crystal; symmetry; system; method; result
ordered Mg0.5Cd0.25Zn0.25Se(102) slab; I-42m, #121; top layer Mg2CdZnSe4, then Mg2CdZnSe4, from the bulk band edges; r2SCAN+rVV10; EA 4.07 eV
Sr2PtIrO6; C2/m; (31-1) surface, ending in O over O, O and Sr; r2SCAN meta-GGA; "magnetic moment within the atomic spheres of the uppermost O atoms 0.21 Bohr magnetons; magnetic moment within the atomic spheres of the uppermost Ir atoms 0.75 Bohr magnetons"